{"compound": "tetragonal Ca2Pd3Ge4Si", "space_group": "P-4m2, no. 115", "method": "r²SCAN", "resistivity times mean free path along worst axis [×10⁻¹⁶ Ω m²]": 30.0}
{"compound": "orthorhombic YAg7Al5", "space_group": "Imm2, no. 44", "method": "r²SCAN", "resistivity times mean free path along worst axis [×10⁻¹⁶ Ω m²]": 20.2}
{"compound": "tetragonal Sc4Ni3Ga16", "space_group": "P4/mmm, no. 123", "method": "r²SCAN", "interband ε2 (0.5 eV)": 48, "interband ε2 (0.75 eV)": 45, "interband ε2 (1 eV)": 41, "interband ε2 (1.25 eV)": 41, "interband ε2 (1.5 eV)": 39, "interband ε2 (2 eV)": 29}
{"compound": "orthorhombic Sr4Ga3Si", "space_group": "Pmm2, no. 25", "method": "r²SCAN", "nearest neighbours (Ga–Ga) [Å]": 2.56, "nearest neighbours (Ga–Si) [Å]": 2.62, "nearest neighbours (Sr–Ga) [Å]": 3.33, "nearest neighbours (Sr–Si) [Å]": 3.33}